DFT results

HSE06 hybrid DFT gives MnZnKCl₅ in C2/c a computed bandgap energy of 5.05 eV. r2SCAN meta-GGA predicts that Sn₅Ce₂ in Cmmm has a computed bandgap energy of 0.00 eV. In experiments on it, the band gap is 0 eV (a metal, no gap). HSE06 hybrid DFT gives BaRhB₂O₆ in R3̄ a computed bandgap energy of 1.61 eV. r²SCAN+rVV10 gives PuSrKBr₆ in P3̄1c a computed bandgap energy of 1.11 eV. HSE06 hybrid DFT predicts that NpCs₄S₄ in I4̄2m has a computed bandgap energy of 2.92 eV. r2SCAN meta-GGA gives AcAg2BSe4 in I222 a computed bandgap energy of 0.49 eV. r2SCAN meta-GGA predicts that Ga₄Au₆Ca₅ in Cm has a computed bandgap energy of 0.00 eV. r2SCAN meta-GGA gives Co2Ni5Cu2 in C2/m a computed bandgap energy of 0.00 eV. HSE06 hybrid DFT predicts that NiV₂O₆ (nickel metavanadate) in Amm2 has a computed bandgap energy of 3.23 eV. r2SCAN meta-GGA gives Sn₉Mg₂Sr₃ in Immm a computed bandgap energy of 0.00 eV. HSE06 hybrid DFT gives RbTlGa2F8 in I-4 a computed bandgap energy of 6.22 eV. HSE06 hybrid DFT predicts that ZnNa₂KF₆ in P2₁/c has a computed bandgap energy of 1.23 eV. HSE06 hybrid DFT predicts that C24H40N2O4 in P-1 has a computed bandgap energy of 4.89 eV. r²SCAN+rVV10 predicts that U₂LiNa₃Se₆ in C2/m has a computed bandgap energy of 0.00 eV. r2SCAN meta-GGA gives In₂ZnTi₉ in P4/mmm a computed bandgap energy of 0.00 eV. HSE06 hybrid DFT gives Na₂HfP₂O₈ in P3̄ a computed bandgap energy of 6.92 eV. HSE06 hybrid DFT gives C₁₃H₁₅N₃O₂S in P1̄ a computed bandgap energy of 5.24 eV. r2SCAN meta-GGA predicts that SnZnAu₆ in C2/m has a computed bandgap energy of 0.00 eV. HSE06 hybrid DFT gives LiGa(BO₃)(OH)·H₂O in Cc a computed bandgap energy of 6.48 eV. HSE06 hybrid DFT predicts that Fe₈MnLa₃ in R3m has a computed bandgap energy of 0.00 eV. r2SCAN meta-GGA gives GaFe₂Ti₃ in P4/mmm a computed bandgap energy of 0.00 eV. r2SCAN meta-GGA gives CrMoZr in Imma a computed bandgap energy of 0.00 eV. HSE06 hybrid DFT predicts that GeVTe₄ in Cmc2₁ has a computed bandgap energy of 0.70 eV. r²SCAN+U gives AgMn3(CO3)4 in R32 a computed bandgap energy of 0.00 eV. HSE06 hybrid DFT predicts that Ba2Sn in Fm-3m has a computed bandgap energy of 0.53 eV. r2SCAN meta-GGA predicts that Co₅Nb₃B₂ in P4/mbm has a computed bandgap energy of 0.00 eV. HSE06 hybrid DFT gives YbRbSb in P4/nmm a computed bandgap energy of 1.84 eV. HSE06 hybrid DFT predicts that K₄IO₅ in I4 has a computed bandgap energy of 1.78 eV. r2SCAN meta-GGA gives Ag₃Y₂La₃ in Immm a computed bandgap energy of 0.00 eV. HSE06 hybrid DFT predicts that RhAc₃Se₂ in Immm has a computed bandgap energy of 0.00 eV. HSE06 hybrid DFT gives TiLi₂Rb₂Se₄ in P4₂/mcm a computed bandgap energy of 2.70 eV. r²SCAN+rVV10 predicts that Cu2InTe2S in Cc has a computed bandgap energy of 0.00 eV.